Simulation summary

Compound & Space group & System & Functional & Remark & Result \\
\hline
ZrMo$_2$O$_8$ & No. 12 & - & HSE06 & - & computed widest gap in the density of states around E$_F$ 4.290 eV; computed E$_{LUMO}$ − E$_{HOMO}$ 4.290 eV \\
antifluorite Mg$_2$C & - & - & GW (G0W0@HSE06) & - & computed widest gap in the density of states around E$_F$ 1.260 eV; computed E$_{LUMO}$ − E$_{HOMO}$ 1.260 eV \\
ordered AlAs$_{0.25}$Sb$_{0.75}$ & No. 121 & neutral As on the Al site (AsAl) (site 2 of 2), 32 atoms/cell & HSE06 & - & computed widest gap in the density of states around E$_F$ 0.472 eV; computed E$_{LUMO}$ − E$_{HOMO}$ 0.472 eV \\
RbKPdBr$_4$ & No. 47 & - & DD-r2SCANH & doubtful & computed widest gap in the density of states around E$_F$ 4.290 eV \\
PbB$_2$Se$_4$ & No. 97 & - & PBEsol & - & computed widest gap in the density of states around E$_F$ 1.744 eV; computed E$_{LUMO}$ − E$_{HOMO}$ 1.744 eV \\
SnGeSiO$_6$ & No. 149 & neutral O interstitial (O$_\text{i}$), 27 atoms/cell & LAK & - & computed widest gap in the density of states around E$_F$ 2.656 eV; computed E$_{LUMO}$ − E$_{HOMO}$ 2.656 eV \\
Ba2CdSb2 & Ibam & - & HSE06 & - & computed widest gap in the density of states around E$_F$ 0.763 eV; computed E$_{LUMO}$ − E$_{HOMO}$ 0.763 eV \\
LiBaAs & No. 187 & Rb at the Ba position (RbBa), 1 out of 8 & PBEsol & - & computed widest gap in the density of states around E$_F$ 0.638 eV; computed E$_{LUMO}$ − E$_{HOMO}$ 0.000 eV \\